Compound	Space group	System	Method	Remark	Result
Ti-Nb-Zn compound Ti2NbZn3	P4/mmm, No. 123	-	PET-MAD-S 1.6 (machine-learned potential)	-	bulk modulus 119 GPa
tantalum sulfide (Ta3S4)	P63/m, No. 176	chlorine substituting for sulfur (Cl_{S}) (6-fold site), 1 out of 16	PBEsol	-	density of states within about 0.4 eV of the Fermi level 0.349 states/eV per atom
Ba-Sr-Zn compound BaSr3Zn2	C2/m, No. 12	-	r2SCAN	-	lattice constant a 19.59 Å; lattice constant b 4.507 Å; lattice constant c 13.84 Å; density 3.448 g/cm³; mean distance to the nearest neighbour 3.094 Å; β of the conventional cell 123.1 °
calcium mercury iodide (CaHgI2)	R-3m, No. 166	-	N12	-	mean electronic relative permittivity 3.231; long-wavelength refractive index (mean over directions) 1.798; birefringence (extraordinary less ordinary index) -0.101
Ag3Cu2	P4/mmm	Zn substituting for Ag (next to 12 Ag), 1 in 24	PBEsol	doubtful	substitution energy -0.21 eV
Mg-Ru-Ga compound Mg2RuGa	P63/mmc, No. 194	manganese substituting for ruthenium (Mn_{Ru}), 1 out of 8	r2SCAN	-	density of states within about 0.4 eV of the Fermi level 0.537 states/eV per atom; spin polarisation near the Fermi level -2.94 %; net spin moment of the cell 3.205 μB; largest spin moment on one atom 3.893 μB
Zr-Ta-Fe compound ZrTa2Fe3	P4/mmm, No. 123	(110) facet, 8.6 Å slab	PBEsol+DMFT	-	largest lasting moment of a d shell in the paramagnet 0.578 μB; largest instantaneous moment of a d shell 1.879 μB; mass enhancement of the quasiparticles 1.631
Rh-Co compound Rh4Co	R-3m, No. 166	(10-11) facet, 6.9 Å slab	BEEF-vdW	-	density of states within about 0.2 eV of the Fermi level 1.632 states/eV per atom; spin polarisation near the Fermi level -2.23 %; largest spin moment on one atom 1.802 μB